DFT results

Calculations on Pt3AgAuCu2 in P1 with HSE06 (remark: doubtful: it includes the strain energy of another functional's geometry) yield an energy of mixing from Pt3Ag2Cu2 and Pt3Au2Cu2 in the C2/m structure of -2.827 meV/atom.